{"formula": "SnMg2GeO6", "sg": "Cm", "xc": "PBE+D3(BJ)", "remark": "doubtful: it includes the strain energy of another functional's geometry", "mixing enthalpy with respect to Cm MgGeO3 and Cm MgSnO3 [meV per atom]": 6.526}